DFT results

HSE06@PBE run on ordered In0.5Ga0.5S [P63mc, #186], isolated sheet, 2 layers (remark: doubtful) finished: valence band maximum below the vacuum level = 6.83 eV
DFT-r2SCAN run on (100)-oriented ordered Si1.5Ge0.5C surface [Imm2, #44], 9.6 Å film finished: valence band maximum below the vacuum level = 5.50 eV
revPBE run on (010)-oriented InGa2P3 surface [Imm2, #44], 11.8 Å film finished: valence band maximum below the vacuum level = 5.24 eV
DFT-PBEsol run on In2O3 [C2/m], (100) surface, 5.8 Å film finished: valence band maximum below the vacuum level = 6.39 eV [lab value: In2O3 (Ia-3): ionisation energy 8.15 eV]
DFT-PBE run on 3C-SiC [F-43m], (110) surface, 13.9 Å film, hydrogen-capped finished: valence band maximum below the vacuum level = 5.07 eV
DFT-PBEsol run on AuH4CoO4 [P-1], sheet, 1 layer finished: valence band maximum below the vacuum level = 3.38 eV
DFT-PBE run on ordered GaSe0.5S0.5, isolated sheet (remark: doubtful) finished: valence band maximum below the vacuum level = 6.19 eV
MS2 run on chalcopyrite CdGeAs2 [I-42d], (110) surface, 6.3 Å film finished: valence band maximum below the vacuum level = 5.21 eV
PBE+D3(BJ) run on Zr3Se2S4 [P-1], sheet, 2 layers finished: valence band maximum below the vacuum level = 6.03 eV
r2SCAN+D3(BJ) run on (11-20)-oriented InGaNAs surface [P3m1, #156], 7.2 Å film finished: valence band maximum below the vacuum level = 4.80 eV
SCAN run on ordered In0.5Ga0.5Se0.5Te0.5 [R3m, #160], isolated sheet, 3 layers (remark: doubtful) finished: valence band maximum below the vacuum level = 5.42 eV
DFT-r2SCAN run on BiSb3Se2S2Te2, isolated sheet finished: valence band maximum below the vacuum level = 5.96 eV
DFT-r2SCAN run on MoSeTe [P63mc], sheet, 1 layer (remark: doubtful) finished: valence band maximum below the vacuum level = 4.87 eV
DFT-r2SCAN run on (11-20)-oriented InAlZnO4 surface [R3m, #160], 8.2 Å film finished: valence band maximum below the vacuum level = 6.24 eV
vdW-DF-cx run on (11-20)-oriented ordered Cd0.5Hg0.5S surface [P3m1, #156], 6.2 Å film finished: valence band maximum below the vacuum level = 6.00 eV
revPBE+D3(BJ) run on GaAl4P5 [I-4m2], (100) surface, 3.9 Å film finished: valence band maximum below the vacuum level = 5.91 eV
HSEsol run on (11-20)-oriented Cd2HgS2Te surface [P3m1, #156], 6.4 Å film finished: valence band maximum below the vacuum level = 6.16 eV
DFT-PBE run on ordered Sn0.5Ge0.5Sb2TeSe3, isolated sheet finished: valence band maximum below the vacuum level = 5.15 eV
PBE+D3 run on (110)-oriented chalcopyrite cadmium tin arsenide surface, 8.6 Å film finished: valence band maximum below the vacuum level = 4.84 eV
MS2 run on Ga2PAs [Pmn21], (100) surface, 5.9 Å film finished: valence band maximum below the vacuum level = 5.68 eV
rSCAN run on (11-20)-oriented wurtzite aluminum antimonide surface, 13.0 Å film finished: valence band maximum below the vacuum level = 5.19 eV [lab value: AlSb (F-43m): ionisation energy 5.2 eV]
PBE+D3 run on cadmium(II) iodide [R-3m, #166], isolated sheet, 2 layers finished: valence band maximum below the vacuum level = 6.28 eV
DFT (LDA) run on CdHgSeTe [P3m1], (11-20) surface, 6.6 Å film finished: valence band maximum below the vacuum level = 5.66 eV
DFT-PBEsol run on (11-20)-oriented MgZrN2 surface [R-3m, #166], 9.7 Å film finished: valence band maximum below the vacuum level = 3.66 eV
DFT-PBEsol run on ordered Sn0.5Ge0.5Se1.25S0.75, isolated sheet (remark: doubtful) finished: valence band maximum below the vacuum level = 6.01 eV
DFT-PBE run on (0001)-oriented ilmenite magnesium metastannate surface, 18.6 Å film finished: valence band maximum below the vacuum level = 5.96 eV
DFT-PBEsol run on Sb4AsPS4 [Cm], (010) surface, 5.9 Å film finished: valence band maximum below the vacuum level = 5.17 eV
DFT-PBE run on (10-10)-oriented ordered CsCl0.5Br0.5 surface [R-3m, #166], 4.4 Å film finished: valence band maximum below the vacuum level = 5.15 eV
DFT-PBE run on Sb2Se2Te, neutral Se vacancy (V_Se) (3-fold site) in a sheet, under -1.5% of biaxial strain in its plane, 35-atom cell (remark: doubtful) finished: valence band maximum below the vacuum level = 4.95 eV
DFT-PBE run on InCu3O2 [R-3m], (0001) surface, 6.5 Å film finished: valence band maximum below the vacuum level = 4.67 eV
DFT-r2SCAN run on (110)-oriented NbRuSb half-Heusler surface, 10.9 Å film finished: valence band maximum below the vacuum level = 4.17 eV
DFT-PBE run on CdHg4S5 [I-4m2], (100) surface, 6.4 Å film finished: valence band maximum below the vacuum level = 5.60 eV